First-principles data

We ran r2SCAN with HSE06 band edges on a chlorine-for-sulfur substitution in orthorhombic copper silver sulfide (Pnma) (in the growth environment that most promotes this defect) and found that its E_form (EF at midgap) is 1.31 eV.

When a (110)-oriented tetragonal LiSr4Si4N8F surface (P4nc) (terminated by half a plane of N, with Si beneath, from the bulk band edges) is calculated with r2SCAN, the electron affinity χ is 1.40 eV.

When an isolated Ru impurity in L12 Ni3Pt is calculated with r2SCAN (remark: it replaces Pt), the enthalpy of dissolution per solute atom at saturation is 0.43 eV, the volume difference relative to the pure host is -0.3 Å³ per solute atom and the impurity moment μ_imp is 1.6 Bohr magnetons.

When a lithium self-interstitial in M-LiTa3O8 (in the growth environment that most promotes this defect) is calculated with r2SCAN with HSE06 band edges (remark: further charges may be stable), the formation energy (charge +1, Fermi level at VBM) is -3.31 eV and the formation energy (charge 0, Fermi level at VBM) is 1.25 eV.

We ran r2SCAN on a (11-20)-oriented hexagonal yttrium indate surface (P63cm) (O-terminated, with 2 O, 3 In, 2 O, O and Y6O6 beneath, from the bulk band edges) and found that its ionisation energy is 6.04 eV.

We ran r2SCAN on the (101) surface of Ca2PdZn2 (Immm) (ending in 2 Zn over Ca and, on the other side, ending in Ca over Pd) and found that its avg. surface energy γs is 1.00 J/m2 and its mean surface stress (fxx + fyy)/2 (tension positive) is 0.2 N/m.

When a (210)-oriented tetragonal V8N surface (P42/mnm) (terminated by V (out of 3 V), with V, N and 3 V beneath and, on the other side, V-terminated, with 2 V (out of 3 V) and 2 V beneath) is calculated with r2SCAN, the avg. surface energy γs is 2.89 J/m2 and the mean surface stress (fxx + fyy)/2 (tension positive) is 2.9 N/m.

When TiTaTe4 (C2/m) is calculated with r2SCAN+rVV10, the d_interlayer (bulk) is 6.78 Å and the minimum interlayer atom–atom distance is 3.91 Å.

When a nitrogen-on-boron antisite defect in hexagonal boron nitride is calculated with r2SCAN+rVV10 with HSE06 band edges (remark: further charges may be stable; The perfect crystal gains by a distortion that a defect or a carrier set off in another calculation, so it is probably unstable at 0 K, and these numbers are for the undistorted form), the FWHM at room temperature of the luminescence from electron capture by a centre of charge +1 is 0.69 eV.

When a tungsten-for-antimony substitution in tetragonal ScGeSbO6 (P42nm) is calculated with r2SCAN with HSE06 band edges, the spectral width of the emission at room temperature (h⁺ capture, initial q = 0) is 0.72 eV.

We ran r2SCAN on a (010)-oriented orthorhombic CoIrZn6 surface (Pmm2) (terminated by 0.5 Zn (out of 2 Zn), with CoZn, 2 Zn and IrZn beneath and, on the other side, terminated by 1.5 Zn (out of 2 Zn), with IrZn beneath) and found that its avg. surface energy γs is 1.44 J/m2 and its mean surface stress (fxx + fyy)/2 (tension positive) is 1.7 N/m.

When a (20-1)-oriented monoclinic niobium(IV) telluride surface (Te-terminated, with Te and Te beneath) is calculated with r2SCAN+rVV10, the surface formation energy is 0.23 J/m2.

When a neutral hydrogen monovacancy in triclinic C4H4O2N2 (P-1) (Wyckoff position 2i (0.47, 0.54, 0.75), H-rich limit) is calculated with r2SCAN+rVV10, the E_form is 2.23 eV.

When an aluminum-for-silicon substitution in γ-YDS (P21/c) is calculated with r2SCAN with HSE06 band edges (remark: further charges may be stable), the N_unpaired (q = 0) is 1 and the N_unpaired (q = -1) is 0.00.

When a random alloy of MgW0.65Mo0.35O4 (P2/c) is calculated with r2SCAN, the formation energy from the elements is -2.60 eV/atom.

When the (110) surface of PtSbSe (P213) (ending in Se over Pt2SbSe) is calculated with r2SCAN, the out-of-plane displacement of outer selenium atoms (positive away from the slab centre) is -0.05 Å.

When an aluminum monovacancy in monoclinic aluminium niobate is calculated with r2SCAN with HSE06 band edges (remark: further charges may be stable), the (+/2+) charge transition level above the VBM is 1.26 eV, the (+/2+) charge transition level below the CBM is 3.86 eV, the (−/+) charge transition level above the VBM is 1.81 eV, the (−/+) charge transition level below the CBM is 3.30 eV, the (3−/2−) charge transition level above the VBM is 2.42 eV and the (3−/2−) charge transition level below the CBM is 2.70 eV.

When Sm on Sb's site in BaSb2B2O7 (R32) is calculated with r2SCAN with HSE06 band edges, the number of unpaired non-4f electrons (q = +1) is 1 and the number of unpaired non-4f electrons (q = 0) is 0.00.

We ran r2SCAN on an isolated Ca impurity in orthorhombic CoPd (Cmcm) (remark: it replaces Co) and found that its enthalpy of dissolution per solute atom at saturation is 2.18 eV and its volume difference relative to the pure host is 13.1 Å³ per solute atom.

When a (110)-oriented monoclinic AuSnAs surface (C2) (As-terminated, with Au beneath) is calculated with r2SCAN+rVV10, the work function φ is 4.83 eV.

When a (001)-oriented tetragonal RuIn3 surface (P42/mnm) (RuIn-terminated, with In beneath, from the bulk band edges) is calculated with r2SCAN, the electron affinity χ is 4.07 eV.

We ran r2SCAN with HSE06 band edges on a carbon-for-oxygen substitution in monoclinic AgSnO(PO4) (C2/c) (Wyckoff site 8f, x = 0.18, y = 0.42, z = 0.9, chemical potentials fixed by the decomposition phases) and found that its E_form (EF at midgap) is 8.38 eV.

When a (100)-oriented tetragonal Dy2MgGe2 surface (P4/mbm) (terminated by half a plane of Mg, with Ge beneath) is calculated with r2SCAN, the work function φ is 3.88 eV.

We ran HSE06 on a vanadium-for-yttrium substitution in tetragonal yttrium oxide fluoride and found that its (2−/−) charge transition level above the VBM is 5.81 eV, its (2−/−) charge transition level below the CBM is 0.83 eV, its (3−/2−) charge transition level above the VBM is 6.44 eV and its (3−/2−) charge transition level below the CBM is 0.20 eV.